Task: estimate the HSE06 result for the manganese–tin complex (MnGa–SnGa) in wurtzite gallium nitride (charge 0, spin 5/2, about C1 symmetry, nucleus: Ga with 4 N at 1.90 to 1.96 Å, 3.14 Å from the atom with the most spin).
Answer: C$_{Q}$(⁶⁹Ga) -11.9 MHz, η$_{Q}$ 0.29, N↑ − N↓ in the atom's Voronoi cell 0.010 electrons, s-projected spin magnetization within the atom's PAW sphere 0.002 electrons, integrated p spin density inside the atomic PAW sphere 0.003 electrons and d-projected spin magnetization within the atom's PAW sphere 0.003 electrons

Task: estimate the r2SCAN on HSE06 geometries result for the magnesium–magnesium complex (MgGa–MgGa) in beta-gallium oxide (space group #12) (charge +1, spin 3/2, on the Ga site with 6 O at a mean 2.00 Å and the Ga site with 6 O at a mean 2.00 Å, about C1 symmetry, nucleus: Ga with 4 O at 1.81 to 1.91 Å, 3.63 Å from the atom with the most spin).
Answer: C$_{Q}$(⁶⁹Ga) 28.1 MHz and N↑ − N↓ in the atom's Voronoi cell -0.006 electrons